DFT results

hcp Ru, (10-10) surface, d_slab = 4.7 Å by DFT (PBEsol) => mean distance to the nearest neighbour 2.565 Å, distance between the film's outermost nuclei 2.818 Å, shortest distance between two atoms 2.565 Å
AlInGa6Sb6As2 (space group Imm2, #44) by DFT (PBE) => formation energy -0.16 eV per atom
CuPt-ordered InGaAs2 (space group R3m, #160) by PET-OMAD-S (machine-learned potential) => volume 25.5 Å³ per atom
In3GaTe2Se2 (space group C2, #5), (100) surface, d_slab = 4.1 Å by DFT (PBEsol) (remark: doubtful: the cells may differ in a second way, such as a distortion that only some of them made, so their differences needn't come from the stated change) => ionization potential 5.25 eV
anatase-type ZrO2, (110) surface, d_slab = 7.1 Å by PW91 (remark: doubtful: it includes the strain energy of another functional's geometry) => surface energy 1.54 J/m² [experiment: ZrO2 (amorphous): mean surface energy 0.7 J/m² (surface enthalpy, derived from experimental data)]
TiVSi4 (space group F222, #22), (110) surface, d_slab = 4.1 Å by PET-MAD-S 1.6 (machine-learned potential) => surface energy 2.00 J/m²
Hf2ZrSn3N8 (space group P1), neutral Sn vacancy (site 3 of 3), 28-atom cell, from the pure elements by r2SCAN meta-GGA (remark: doubtful: it includes the strain energy of another functional's geometry) => formation energy 7.99 eV
K2PtSi2 (space group P-3m1), (11-20) surface, 8.6 Å film by SCAN => electron affinity 3.61 eV